Calculated properties

[Boltzmann equation in r²SCAN+rVV10] Sr3Si2As4 (space group #15): lattice thermal conductivity (κ_xx + κ_yy + κ_zz)/3 at 300 K (r2SCAN, BTE) = 3.64 W/m·K, smallest principal value of the lattice thermal conductivity tensor at 300 K from the Boltzmann transport equation with r²SCAN = 3.08 W/m·K, Wigner coherence term as a fraction of the total lattice thermal conductivity at 300 K (r2SCAN, Boltzmann transport) = 6 %, r2SCAN BTE mode-averaged phonon linewidth normalized by frequency at 300 K = 1.0 %, lattice thermal conductivity anisotropy ratio κ_max/κ_min at 300 K (BTE, r2SCAN) = 1.42, phonon thermal conductivity of a polycrystal with 50 nm grains at 300 K from r²SCAN with van der Waals interactions = 2.1 W/m·K
[Boltzmann equation in r²SCAN] LuAl(BO3)2 (space group R-3), temperature: 300, grain: 20: lattice thermal conductivity (κ_xx + κ_yy + κ_zz)/3 at 300 K (r2SCAN, BTE) = 12.86 W/m·K, smallest principal value of the lattice thermal conductivity tensor at 300 K from the Boltzmann transport equation with r²SCAN = 11.63 W/m·K, lattice thermal conductivity anisotropy ratio κ_max/κ_min at 300 K (BTE, r2SCAN) = 1.16, r2SCAN BTE mode-averaged phonon linewidth normalized by frequency at 300 K = 1.2 %, Wigner coherence term as a fraction of the total lattice thermal conductivity at 300 K (r2SCAN, Boltzmann transport) = 3 %, κ_L (r2SCAN, T = 300 K, grain size 20 nm) = 4.6 W/m·K